DFT results

compound; symmetry; system; functional; remark; result
Hf2TaS4Se2; P-3m1; Sb substituting for S (site 2 of 2), 1 in 16; r2SCAN+D3(BJ); -; density of states within about 0.4 eV of the Fermi level 0.273 states/eV per atom
WRuB4(11-20) surface; P-6m2; 5.8 Å film; r2SCAN; -; "mean distance to the nearest neighbour 1.871 Å; distance between the film's outermost nuclei 4.211 Å; shortest distance between two atoms 1.673 Å"
TiV2Ru; F-43m; neutral Ti vacancy, 32-atom cell; r2SCAN; -; "mean outward shift of the defect site's first shell of neighbours -0.109 Å; largest shift of a host atom 0.218 Å"
Hf3PtAl3Ge2; P-62m; (10-10) surface, 11.7 Å film; HSE12s; -; theoretical band gap 0.00 eV
GeCu2O4; C2/c; substitutional Ti impurity at the Ge site, 1 in 4; PBEsol; -; "net spin moment of the cell 0.000 μB; largest spin moment on one atom 0.570 μB"
CoGa2; Cmcm; (001) surface, 17.2 Å film; HISS; -; work function 4.15 eV
La18Ir3Co2Ni; P-1; -; SG4; doubtful: it includes the strain energy of another functional's geometry; energy of mixing from La6IrCo and La6IrNi in the R-3 structure -0.165 meV/atom
K2PdF3Cl; Amm2; neutral Cl vacancy, 28-atom cell, from the pure elements; HSE06; doubtful: it includes the strain energy of another functional's geometry; formation energy 2.02 eV
VMoIr6; P-6m2; neutral O interstitial, 24-atom cell, from the pure elements; r2SCAN+D3(BJ); -; formation energy 1.84 eV
Ni5Al(10-10) surface; P-62m; 7.4 Å film; HSE06; -; work function 4.28 eV
InBiTe2; R3m; -; r2SCAN; -; "lattice constant a 4.458 Å; lattice constant c 24.85 Å"
TaMo6(0001) surface; R-3m; 19.1 Å film; PBEsol; -; density of states within about 0.2 eV of the Fermi level 0.689 states/eV per atom